Calculated properties

PBE run on YSc₂In₂N₅ (R3̄m), neutral In on the Sc site, 30-site supercell, all Δμ = 0 relative to the elemental phases (remark: doubtful: it includes the strain energy of another functional's geometry) finished: E_f = 4.7 eV
HSE06@PBE run on MgZnSi2N4 (Pc) finished: calculated maximum gap around the Fermi energy = 4.769 eV, calculated energy gap between occupied and unoccupied states = 4.769 eV
PBE run on rutile-type ZrO₂, (100) facet, film 7.4 angstroms in thickness finished: EA = 3.9 eV [experiment: ZrO2 (phase not stated): electron affinity 2.07 eV]
PBE run on PtPdSi₂ (P2₁/m), neutral Si monovacancy (site 1 of 2), 32-site supercell, all Δμ = 0 relative to the elemental phases finished: E_f = 0.7 eV
PET-MAD-S 1.6 (machine-learned potential) run on LiAg₂Ga (Fm3̄m) finished: E_f = -0.2 eV/atom
HSE06@PBE run on NaYF₄ (R3̄m), O dopant on a F site (10-fold site), 25% O-doped finished: calculated maximum gap around the Fermi energy = 4.967 eV, calculated energy gap between occupied and unoccupied states = 2.920 eV, total magnetic moment per cell = 1 μB, largest atomic spin magnetic moment = 0.472 μB
PBE run on In₃GaSb₄ (Cm), (010) facet, film 9.3 angstroms in thickness finished: EA = 3.9 eV
HSE06 run on ZnSe, (10-10) film, about 10 Å thick finished: calculated electronic band gap = 2.8 eV
LDA run on LaNiBN (P4/nmm), (100) facet, film 5.6 angstroms in thickness finished: E_vac − E_F = 3.2 eV
r2SCAN run on SnSi₃ (P3m1), (112̄0) facet, d_slab = 8.0 Å, hydrogen termination finished: ionization energy = 4.9 eV
PBE run on rock-salt NaBr finished: lattice parameter a = 6.042 angstrom [experiment: a = 5.977 Å (NaCl structure, 299 K)]
PBE run on VCoAg (Imm2), (100) facet, film 6.0 angstroms in thickness (remark: doubtful) finished: density of states N(E) averaged over approximately E_F ± 0.2 eV = 1.526 states/eV per atom